Computed values

Calculations on one Cl2 molecule in 7 at.% F-doped silica glass (SiOF) modeled as Si₃₆F₈O₆₈ (at the bottleneck of one simulation cell, within a ring of 9 Si and 9 O, centered 2.36 Å from the nearest atom of the unperturbed glass, shortest contact Cl···O 2.72 Å) with r2SCAN on r2SCAN+rVV10 geometries (remark: not checked against measurements; the glass is a bond-switching model) yield a bottleneck energy of the easiest permeation path through the glass, relative to the permeant in vacuum of 1.38 eV and a diffusion barrier (highest point on the lowest-barrier path through the glass, relative to the lowest-energy site) of 1.43 eV.